[HSE06 ΔSCF on r²SCAN geometries] amorphous InGaZnO_x (In/Ga/Zn molar ratio 1/1/4), In atom (with a share of the trapped electrons; neighbours O at 2.07, 2.15 and 2.42 Å; nearest metal Zn at 2.80 Å; 2.72 Å from the defect) at interstitial H (charge -1; as a hydroxyl; nearest metals Zn at 2.5 Å, Zn at 2.6 Å, In at 2.7 Å, In at 2.8 Å and Zn at 2.9 Å) (remark: not checked against measurements; a learned potential made the glass; it may ionize in a larger cell; metals trap two of the electrons, and in HSE06 such forms are almost never as stable as charge +1; without the cell's charged background, about 0.2 eV higher per unit of positive charge): core-level In 3d binding-energy shift (relative to its element's mean in the defect-free film) = -0.56 eV
[DFT-LDA] polar o-ZrO₂ with 6.25% of the cations replaced by Te, zero pressure, one Zr₃₀Te₂O₆₄ SQS (remark: not checked against measurements): Hill bulk modulus = 218 GPa, Hill shear modulus = 106 GPa
[GGA-PBEsol] hexagonal GeO₂, H hopping between interstitial positions, path: the lowest for long-range travel, charge +1 (remark: not checked against measurements): migration barrier = 0.16 eV
[RPBE//r²SCAN+rVV10] Pt (111), bare, reaction RuCpEt(CO)2 → C9H9O2Ru* + H* (by C-H scission; RuCpEt(CO)2 = dicarbonyl(cyclopentadienyl)(ethyl)ruthenium), cell footprint 1.07 nm² (remark: not checked against measurements; its electronic state is in doubt): reaction energy (from the separated reactants to the adsorbed products) = 0.44 eV
[HSE06-D3(BJ)//r²SCAN+rVV10 with a CCSD(T) cluster correction] α-cristobalite SiO2(101) with 4.9 single silanols per nm², reaction O-MoCl4* + AlMe3 → O-MoMeCl3* + AlMe2Cl (ligand swap with a co-reactant; following O-H* + MoCl5 → O-MoCl4* + HCl; the grafted Mo is bonded to one O of the surface), 1.63 nm² cell (remark: not checked against measurements): reaction energy (from the separated reactants to the separated products) = -0.92 eV, reaction energy (from the separated reactants to the adsorbed products, before desorption) = -1.16 eV, desorption energy of the gaseous product = 0.24 eV
[r²SCAN] amorphous In-Zn oxide (In:Zn = 5:1), O atom (bonded to 4 In; 2.65 Å from the defect) at interstitial H (charge +1; as a hydroxyl; nearest metals In at 2.5 Å, In at 2.7 Å, In at 2.8 Å, In at 2.8 Å and In at 2.9 Å) (remark: such values missed their lab check; a learned potential made the glass): quadrupole coupling C_Q of ¹⁷O = -1.82 MHz, field-gradient asymmetry η = 0.39
[rev-vdW-DF2 on r²SCAN+rVV10 geometries] isolated Al atom on a suspended pristine 1T-HfSe₂ monolayer (remark: the same calculation in r2SCAN+rVV10 missed its lab check): binding energy (at its deepest site, against the free atom, positive if bound) = 2.38 eV
[HSE] O on S's site beside a vacancy of S in the same plane in free-standing monolayer 2H-MoS2 (remark: such sites, shapes and spins missed their lab check): distance from the O atom to its nearest neighbour, Mo (charge -1) = 2.04 Å, Bader charge of the O atom (charge -1) = -1.09 e
[one-shot HSE06 on r²SCAN+rVV10 orbitals and geometries] unsupported (110) nanosheet comprising 8 cationic layers of orthorhombic Pca21-HfO₂, ε_biaxial = -1.5%, bare slab, polar axis ∥ [001] (remark: not checked against measurements; the k-mesh can miss a band edge): ionisation energy (mean of both faces) = 6.45 eV, electron affinity (mean of both faces) = 1.36 eV, calculated band gap (counting any surface states) = 5.08 eV
[r²SCAN] zinc-blende GeSi, Pd(Si), ordered compound, not a random alloy, M_tot(q = 0) = 0 μB, M_tot(q = -1) = 1 μB (remark: the same atoms are lower as another defect; the spin is unsure): mass-weighted displacement ΔQ between the charge states (0/-1) = 4.48 amu^½ Å, largest displacement of an atom between the charge states (0/-1) = 0.19 Å
[DD-PBE0] Cl at an interstitial site in amorphous In-Zn oxide (In:Zn = 2:1 at. ratio), position occupied in the -1 charge state by chloride, with bond distances of 2.43 Å (Zn–Cl) and 2.55 Å (In–Cl), εF at the CBM, Cl chemical potential taken from ½Cl₂ (remark: a learned potential made the glass; not checked against measurements; one site in one model): formation energy (charge -1) = -0.60 eV
[ωB97M-V/SMD//B3LYP-D4] fourth intermediate in the aqueous cleavage of the Si-O bond of SiF3-OSi(NH2)3 (a cluster model of silicon oxynitride) by HF, 3 further explicit waters, etchant at 1 mol/L, associative path; at this point: adduct: Si-O Wiberg bond order (bond to the leaving group) = 0.31, intrinsic atomic orbital charge on the central Si = 1.98 e, intrinsic atomic orbital charge on the leaving O = -0.85 e